Calculated properties

An In atom (bonded to 6 O at 2.06 to 2.45 Å) in amorphous InGaZnO₄ cooled from the melt at 3 K/ps (defect-free, melt-quenched sample 2) was studied in LAK on r2SCAN geometries (remark: such values missed their lab check, which had only other elements; a learned potential made the glass), where its ¹¹⁵In quadrupolar coupling constant C_Q equals 224 MHz.